1. Fe5Al3 (space group Cmmm, no. 65), -0.75% uniaxial strain along [001]: DFT (r2SCAN) (remark: doubtful: it relaxed to a cell whose proportions differ from the given one's by over 8%) density of states within about 0.2 eV of the Fermi energy 0.710 states/eV per atom, spin polarization near the Fermi level -45.48 %, maximum local spin moment 2.751 μB, strain energy 0.626 meV per atom, σ (uniaxial, tension positive) -1.573 GPa
2. In2SnGeS4 (space group P2/m): DFT (r2SCAN) V/N 22 Å3/atom
3. Fe3Al3Si (space group R-3m): DFT-PBEsol lowest zone-center optical phonon frequency (negative if imaginary) 67.39 cm-1
4. Rb2FeF5 (space group P4/mmm), +1.5% uniaxial strain along [001]: LDA+U net magnetic moment μ 0.0 μB/atom
5. Au2CuZrTe4 (space group I-42m, no. 121): DFT-PBEsol V/N 29 Å3/atom
6. C5H12O4 (space group I-4), at 8 GPa: r²SCAN+D3(BJ) hole effective mass (harmonic mean over directions) 1.847 m_e
7. W3CrB4 (space group Imm2, no. 44), -1.5% uniaxial strain along [100]: DFT-PBEsol computed VBM–CBM gap 0.0 eV
8. GeSi4C2 (space group R3m): PET-OMAD-S (machine-learned potential) (remark: without LO-TO splitting) highest phonon wavenumber at q = 0 (without LO–TO splitting) 761 cm-1